DFT results

Task: estimate the r2SCAN meta-GGA result for Al substituting for Ge (site 3 of 3) in Ca2NbPt3Ge4 (C222) (1 in 12).
Answer: density of states within about 0.4 eV of the Fermi energy 0.450 states/eV per atom